[M05-2X] InAl5SbAs5 (space group P3m1): calculated band gap = 3.51 eV
[HSE06] Mg2YAsO6 (space group R3), ordered, space group R3, 100% unlike pairs: calculated band gap = 5.75 eV
[HSE06] Cr3GaC2 (space group P63/mmc), +1% strain along [11-20], no Poisson relaxation: calculated band gap = 0.00 eV
[r2SCAN+rVV10] hexagonal nickel nitride, +0.5% [1-100] uniaxial strain: calculated band gap = 0.00 eV